Calculated properties

Formula	Space group	System	Method	Remark	Result
α-Al₂O₃	R3̄c	iron interstitial (Feᵢ), q = +2, w/o free-carrier scattering, directional avg.	HSE06 (partly with r2SCAN force constants) + T-matrix and Boltzmann transport	the same calculation in r2SCAN missed its lab check on dopants that give free carriers; the defect's scattering is probably a little low	threshold defect concentration (lowering the lattice thermal conductivity at 300 K by 10%) 3.9e+19 cm⁻³; threshold defect concentration (lowering the lattice thermal conductivity at 300 K by 50%) 6.4e+20 cm⁻³
zincblende BP	F4̄3m	lithium interstitial (Liᵢ), defects of charge +1, ignoring scattering from mobile carriers	HSE06 (partly with r2SCAN force constants) + T-matrix and Boltzmann transport	the same calculation in r2SCAN missed its lab check on dopants that give free carriers	threshold defect concentration (lowering the lattice thermal conductivity at 300 K by 10%) 2.9e+19 cm⁻³; threshold defect concentration (lowering the lattice thermal conductivity at 300 K by 50%) 5.4e+20 cm⁻³
zinc-blende AlAs	F-43m	C on As's site, charge -1, no free-carrier scattering	r2SCAN + T-matrix and Boltzmann transport	this method missed its lab check on dopants that give free carriers; the defect's scattering is probably a little low	threshold defect concentration (lowering the lattice thermal conductivity at 300 K by 10%) 5.4e+18 cm⁻³; threshold defect concentration (lowering the lattice thermal conductivity at 300 K by 50%) 8.4e+19 cm⁻³
wurtzite AlN	P6₃mc	lead-for-aluminum substitution (Pb_Al), q = -1, w/o free-carrier scattering, directional avg.	r2SCAN + T-matrix and Boltzmann transport	this method missed its lab check on dopants that give free carriers; the defect's scattering is probably a little low	threshold defect concentration (lowering the lattice thermal conductivity at 300 K by 10%) 1.2e+18 cm⁻³; threshold defect concentration (lowering the lattice thermal conductivity at 300 K by 50%) 2.7e+19 cm⁻³
hexagonal GaN	-	phosphorus-for-gallium substitution (P_Ga), q = +2, w/o free-carrier scattering, directional avg.	r2SCAN + T-matrix and Boltzmann transport	this method missed its lab check on dopants that give free carriers; the defect's scattering is probably a little low	threshold defect concentration (lowering the lattice thermal conductivity at 300 K by 10%) 8.9e+18 cm⁻³; threshold defect concentration (lowering the lattice thermal conductivity at 300 K by 50%) 2.2e+20 cm⁻³
rhombohedral ZnInGaO₄	R3m	silicon-for-indium substitution (Si_In), modeled as ordered, net charge +1 per defect, ignoring phonon scattering by free carriers, mean over all directions	HSE06 (partly with r2SCAN force constants) + T-matrix and Boltzmann transport	the same calculation in r2SCAN missed its lab check on dopants that give free carriers; the defect's scattering is probably a little low; the real, disordered material conducts heat much less well	threshold defect concentration (lowering the lattice thermal conductivity at 300 K by 10%) 8.1e+19 cm⁻³
cubic MgO	Fm3̄m	cadmium-for-magnesium substitution (Cd_Mg), uncharged	HSE06 (partly with r2SCAN force constants) + T-matrix and Boltzmann transport	the same calculation in r2SCAN missed its lab check	threshold defect concentration (lowering the lattice thermal conductivity at 300 K by 10%) 2.7e+19 cm⁻³; threshold defect concentration (lowering the lattice thermal conductivity at 300 K by 50%) 4.5e+20 cm⁻³
4H-SiC	P6₃mc	indium-for-carbon substitution (In_C), polytype 4H, C h-site, defect charge +2, spin 2S = 3, no carrier-phonon scattering, orientational average	HSE06 (partly with r2SCAN force constants) + T-matrix and Boltzmann transport	the same calculation in r2SCAN missed its lab check on dopants that give free carriers; the defect's scattering is probably a little low; leaves out scattering by the defect's spin or reorientation; from a small supercell, whose images affect the defect strongly	threshold defect concentration (lowering the lattice thermal conductivity at 300 K by 10%) 2.5e+18 cm⁻³; threshold defect concentration (lowering the lattice thermal conductivity at 300 K by 50%) 3.6e+19 cm⁻³
zincblende InAs	F4̄3m	titanium-for-indium substitution (Ti_In), defects of charge +1, ignoring scattering from mobile carriers	PBEsol (partly with r2SCAN force constants) + T-matrix and Boltzmann transport	the same calculation in r2SCAN missed its lab check on dopants that give free carriers; the defect's scattering is probably a little low; the host's gap nearly or wholly closes in this functional	threshold defect concentration (lowering the lattice thermal conductivity at 300 K by 10%) 1.2e+19 cm⁻³; threshold defect concentration (lowering the lattice thermal conductivity at 300 K by 50%) 1.9e+20 cm⁻³
cubic BAs	F-43m	C on B's site, charge +1, no free-carrier scattering	PBEsol (partly with r2SCAN force constants) + T-matrix and Boltzmann transport	the same calculation in r2SCAN missed its lab check on dopants that give free carriers	threshold defect concentration (lowering the lattice thermal conductivity at 300 K by 10%) 1.1e+19 cm⁻³; threshold defect concentration (lowering the lattice thermal conductivity at 300 K by 50%) 1.2e+20 cm⁻³
3C-GaP	-	fluorine interstitial (Fᵢ), defects of charge -1, ignoring scattering from mobile carriers	HSE06 (partly with r2SCAN force constants) + T-matrix and Boltzmann transport	the same calculation in r2SCAN missed its lab check on dopants that give free carriers; the defect's scattering is probably a little low	threshold defect concentration (lowering the lattice thermal conductivity at 300 K by 10%) 3.1e+18 cm⁻³; threshold defect concentration (lowering the lattice thermal conductivity at 300 K by 50%) 6.7e+19 cm⁻³
wurtzite ZnO	-	fluorine interstitial (Fᵢ), q = -1, w/o free-carrier scattering, directional avg.	HSE06 (partly with r2SCAN force constants) + T-matrix and Boltzmann transport	the same calculation in r2SCAN missed its lab check on dopants that give free carriers; the defect's scattering is probably a little low	threshold defect concentration (lowering the lattice thermal conductivity at 300 K by 10%) 3.7e+19 cm⁻³; threshold defect concentration (lowering the lattice thermal conductivity at 300 K by 50%) 4.7e+20 cm⁻³
zincblende Ge₀.₅Si₀.₅	F4̄3m	bismuth-for-silicon substitution (Bi_Si), ordered structure, +1 charge state, electron-phonon scattering neglected	PBEsol (partly with r2SCAN force constants) + T-matrix and Boltzmann transport	the same calculation in r2SCAN missed its lab check on dopants that give free carriers; from a small supercell, whose images affect the defect strongly; the real, disordered material conducts heat much less well	threshold defect concentration (lowering the lattice thermal conductivity at 300 K by 10%) 6.8e+17 cm⁻³; threshold defect concentration (lowering the lattice thermal conductivity at 300 K by 50%) 3.4e+19 cm⁻³
ZB InP	-	hafnium-for-indium substitution (Hf_In), defects of charge +1, ignoring scattering from mobile carriers	HSE06 (partly with r2SCAN force constants) + T-matrix and Boltzmann transport	the same calculation in r2SCAN missed its lab check on dopants that give free carriers; the defect's scattering is probably a little low	threshold defect concentration (lowering the lattice thermal conductivity at 300 K by 10%) 5.2e+18 cm⁻³; threshold defect concentration (lowering the lattice thermal conductivity at 300 K by 50%) 7.8e+19 cm⁻³
diamond cubic Si	Fd-3m	Ni on Si's site, neutral	r2SCAN + T-matrix and Boltzmann transport	this method missed its lab check; the change in the bonds probably reaches beyond the atoms calculated; rough, as its electronic state depends on the k-points; rough, as an atom is too loosely held to be harmonic	threshold defect concentration (lowering the lattice thermal conductivity at 300 K by 10%) 4.6e+17 cm⁻³; threshold defect concentration (lowering the lattice thermal conductivity at 300 K by 50%) 1.7e+19 cm⁻³
C	Fd-3m	Na on C's site, neutral, 3 unpaired electrons	r2SCAN + T-matrix and Boltzmann transport	this method missed its lab check; leaves out scattering by the defect's spin or reorientation; rough, as a distortion around the defect is nearly unstable	threshold defect concentration (lowering the lattice thermal conductivity at 300 K by 10%) 1.1e+18 cm⁻³; threshold defect concentration (lowering the lattice thermal conductivity at 300 K by 50%) 2.1e+19 cm⁻³
bixbyite In₂O₃	Ia3̄	tantalum-for-indium substitution (Ta_In), In site with C2 symmetry, charge state +2, free-carrier scattering neglected	HSE06 (partly with r2SCAN force constants) + T-matrix and Boltzmann transport	the same calculation in r2SCAN missed its lab check on dopants that give free carriers; the defect's scattering is probably a little low	threshold defect concentration (lowering the lattice thermal conductivity at 300 K by 10%) 1e+20 cm⁻³
α-Ga₂O₃	R3̄c	antimony-for-gallium substitution (Sb_Ga), q = +2, w/o free-carrier scattering, directional avg.	HSE06 (partly with r2SCAN force constants) + T-matrix and Boltzmann transport	the same calculation in r2SCAN missed its lab check on dopants that give free carriers; the defect's scattering is probably a little low	threshold defect concentration (lowering the lattice thermal conductivity at 300 K by 10%) 1.8e+20 cm⁻³
diamond-cubic Ge	-	substitutional tin (Sn_Ge), uncharged	r2SCAN + T-matrix and Boltzmann transport	this method missed its lab check	threshold defect concentration (lowering the lattice thermal conductivity at 300 K by 10%) 3.7e+19 cm⁻³; threshold defect concentration (lowering the lattice thermal conductivity at 300 K by 50%) 9.4e+20 cm⁻³
BN	F-43m	interstitial P, charge +1, no free-carrier scattering	r2SCAN + T-matrix and Boltzmann transport	this method missed its lab check on dopants that give free carriers; the defect's scattering is probably a little low	threshold defect concentration (lowering the lattice thermal conductivity at 300 K by 10%) 2.6e+18 cm⁻³; threshold defect concentration (lowering the lattice thermal conductivity at 300 K by 50%) 3.3e+19 cm⁻³
monoclinic HfO2	P21/c	vacancy on O's site, threefold O site, charge +2, no free-carrier scattering, averaged over directions	PBEsol (partly with r2SCAN force constants) + T-matrix and Boltzmann transport	the same calculation in r2SCAN missed its lab check on dopants that give free carriers; the defect's scattering is probably a little low; the host's anharmonic force constants fit less well than usual; a lower structure may have been missed; this charge state may not be the stable one	threshold defect concentration (lowering the lattice thermal conductivity at 300 K by 10%) 4.8e+19 cm⁻³; threshold defect concentration (lowering the lattice thermal conductivity at 300 K by 50%) 7.4e+20 cm⁻³